Computed values

formula	space group	method	remark	result
V2CrCsO7	P2/c, no. 13	r2SCAN+U	-	net magnetization 0.27 μB/atom
SnSr$_3$Te$_4$	P4/mmm, no. 123	r2SCAN + SOC	The undoped crystal's own electrons and holes change the coefficient by 10 μV/K or more up to 10¹⁸ per cm³ at 900 K, and the second set's often at heavier doping and lower temperature too. Those values hang on the gap, and on giving electrons and holes the same relaxation time. r2SCAN usually makes a gap too narrow. HSE06 gives these bands a gap of 1.06 eV	intrinsic conductivity per unit relaxation time (σ/τ) at T = 600 K 0.0024 ×10¹⁸ per Ω m s; intrinsic conductivity per unit relaxation time (σ/τ) at T = 900 K 0.065 ×10¹⁸ per Ω m s